With r2SCAN, we obtain for CoFe3Al8N12 in #156 a largest atomic moment of 3.18 μB, a magnetisation of 0.00 T, a size of the spin polarisation at Fermi level of 0.00 % and a lead of parallel spins over the best other order of -267 meV per magnetic atom.
With r2SCAN, we obtain for wurtzite-derived Mg2SbN3 a bulk modulus of 125 GPa.
Calculations on ordered Mg0.25Cd0.25Zn0.5Te in #8 (carriers: both) with HSE06 yield a least vertical distance from the electrons' band to the next, near its edge, in HSE06, up to 5 eV of 1.02 eV, a hole mass in HSE06, in the lightest direction of 0.37 mₑ, a hole mass in HSE06, in the heaviest direction of 1.13 mₑ, an assured density-of-states mass of the holes in HSE06 of 0.53 mₑ, a complexity factor of the holes in HSE06 of 1.0 and an assured complexity factor of the holes in HSE06 of 1.0.
Calculations on BaWO3 in #221 with r2SCAN+rVV10 yield a formation energy of -2.65 eV/atom.